First-principles data

According to DFT-r2SCAN, Al_Si at the Σ3 (112)[1-10] STGB in fluorite-structured CoSi2 (Si substitutional site, 2.3 Å off the boundary plane, 1 solute/1.04 nm²) (remark: not checked against measurements) has a segregation energy from substitutional solution in the CoSi2 bulk (negative when the solute is bound) of -0.24 eV.
According to DFT-r2SCAN, Ta substituting for Si at the coincidence interface of Si-terminated CoSi2(111) with Ta-terminated WC-type TaN(0001) (Γ = 1/0.86 atoms/nm², 7:12 interface supercell, twisted by 10.9°, TaN lattice strained -2.2% and -2.2%) (remark: not checked against measurements; an idealized interface, with no sites tried inside the TaN) has a segregation energy at the most stable site, relative to a substitutional site in bulk CoSi2 (negative = favorable segregation) of -0.54 eV.